Calculated properties

HgC4N3H5Cl2 (space group P21/m, #11) / r2SCAN+rVV10 / conduction-band effective mass 1.10 m_0
C9H6DyN3O7 (space group P-1) / r2SCAN+rVV10 / conduction-band effective mass 5.90 m_0
BaCaFe4O8 (space group P-31m, #162) / r2SCAN+U / conduction-band effective mass 21.00 m_0
Cs2GeVF6 (space group Fm-3m, #225) / r2SCAN+U / conduction-band effective mass 0.86 m_0
C6H4AgN5 (space group P-1) / r2SCAN+rVV10 / conduction-band effective mass 6.00 m_0
V3O4F2 (space group P21, #4) / r2SCAN+U / conduction-band effective mass 11.00 m_0
K3ScPu2S6 (space group C2/m) / r2SCAN+rVV10 / conduction-band effective mass 37.00 m_0
C13H22B2N2Zn (space group P-1, #2) / r2SCAN+rVV10 / conduction-band effective mass 3.00 m_0